Relaxed structures from a DFT study of the aqueous oxidation of the Si-Si bond of SiH2(OH)-SiH3 (a cluster model of silicon) by H2O2 with HF; 3 further explicit waters, its parts already together, multistep oxidation

They can include metastable forms and fragments. Learned potentials proposed many of the starting structures.

The reactants' complex (1 F, 15 H, 6 O and 2 Si atoms, singlet), relaxed in B3LYP-D4 in a continuum of water:
24
pbc="F F F"
O 1.39 1.32 -0.536
Si 1.869 1.864 0.963
Si 0.276 1.336 2.612
O -2.519 -1.562 -1.575
O -2.206 -0.764 -0.418
F -0.289 -1.232 -3.042
O -0.271 -2.299 0.724
O 1.304 -1.27 -1.276
O -1.148 1.672 -1.172
H 1.43 -0.326 -0.991
H 2.093 3.336 0.933
H 3.167 1.201 1.244
H 0.159 -0.137 2.783
H 0.67 1.929 3.918
H -1.06 1.869 2.234
H 0.442 1.506 -0.813
H -1.544 -1.324 0.07
H 0.44 -1.245 -2.268
H -0.434 -3.256 0.728
H -0.023 -2.075 1.636
H -1.745 -1.405 -2.172
H 0.829 -1.7 -0.522
H -1.551 0.803 -0.933
H -1.28 1.76 -2.129

The products' complex (1 F, 15 H, 6 O and 2 Si atoms, singlet), relaxed in B3LYP-D4 in a continuum of water:
24
pbc="F F F"
O -2.137 0.132 0.072
Si -1.582 -0.595 1.433
Si 1.173 0.67 2.141
O 0.63 -1.103 -2.154
O 0.061 -0.43 1.576
F -1.736 -1.076 -2.115
O 1.358 1.342 -1.643
O -0.9 2.51 -0.686
O 1.369 -2.416 0.01
H -1.405 1.724 -0.376
H -2.224 0.083 2.577
H -1.844 -2.048 1.395
H 1.399 0.432 3.586
H 0.668 2.046 1.934
H 2.428 0.456 1.39
H -0.485 -1.1 -2.153
H 0.935 -1.853 0.682
H -2.021 -0.352 -0.809
H 0.555 1.822 -1.306
H 0.935 -0.15 -1.981
H 1.641 1.831 -2.431
H -0.7 3.01 0.12
H 0.931 -1.649 -1.362
H 0.953 -3.288 0.101

An intermediate (1 F, 15 H, 6 O and 2 Si atoms, singlet), relaxed in B3LYP-D4 in a continuum of water:
24
pbc="F F F"
O -0.373 -0.168 -2.178
Si -1.125 -1.134 -0.84
Si -1.539 0.757 0.516
O -1.523 -2.37 0.633
O -2.838 -2.296 1.225
F 0.242 -2.043 2.192
O 1.674 3.09 -0.809
O 1.884 0.564 -1.371
O 2.293 -0.682 0.889
H -0.901 0.539 -2.58
H -2.283 -1.659 -1.604
H 0.135 -1.916 -0.757
H -0.266 1.449 0.859
H -2.388 1.746 -0.207
H -2.226 0.451 1.806
H -2.799 -1.496 1.784
H 2.513 3.519 -0.573
H -0.581 -2.224 1.548
H 2.028 0.069 -0.492
H 1.116 3.176 -0.018
H 1.835 1.554 -1.147
H 0.938 0.285 -1.762
H 2.637 -0.065 1.553
H 1.549 -1.147 1.333

An intermediate (1 F, 15 H, 6 O and 2 Si atoms, singlet), relaxed in B3LYP-D4 in a continuum of water:
24
pbc="F F F"
O -0.185 0.509 -2.479
Si -1.158 -0.536 -0.956
Si -1.224 1.44 0.313
O -1.881 -1.685 0.265
O -3.205 -1.246 0.645
F -0.7 -2.208 2.311
O 1.439 -0.454 2.412
O 2.206 1.336 -1.828
O 2.891 -0.433 0.091
H -0.676 1.213 -2.935
H -2.207 -0.745 -1.975
H 0.067 -1.363 -0.966
H -2.124 2.433 -0.337
H -1.709 1.209 1.699
H 0.129 2.05 0.392
H -3.768 -1.928 0.236
H 0.659 -1.048 2.407
H -1.208 -1.996 1.458
H 2.478 0.732 -1.086
H 1.105 0.402 2.721
H 2.174 2.222 -1.436
H 0.732 0.878 -2.256
H 3.812 -0.368 0.386
H 2.352 -0.414 0.921
